Simulation summary

r2SCAN gives cadmium substituting for lithium in rubidium lithium zinc oxide RbLiZnO2 (I-4m2) (1 in 5) (remark: doubtful) a substitution energy of 4.43 eV.